First-principles data

When a (110)-oriented cubic Hf2MoPd surface [Fm-3m] (11.5-Å-thick slab) is calculated with r2SCAN+D3(BJ)+SOC, the electronic DOS in a window of about ±0.2 eV centered on the Fermi energy is 0.691 states/eV per atom.